Calculated properties

L10 TiGa, neutral vacant gallium site, supercell of 32 atoms by PBEsol -> electronic DOS in a window of about ±0.4 eV centered on the Fermi energy 0.778 states/eV per atom